Computed values

Task: estimate the r²SCAN0 result for SrB4O7 in #31.
Answer: formation energy from the elements -2.88 eV per atom
In the lab, it shows a formation enthalpy of -3332.6 kJ/mol (orthorhombic, 298 K).